DFT results

NiLiAsO4 (space group Cmcm, No. 63)
functional: r²SCAN+U
mean atomic volume: 10.3 Å³/atom

Bi2LaO4Br (space group P4/mmm, No. 123)
functional: HSE06
calculated Eg^dir: 2.85 eV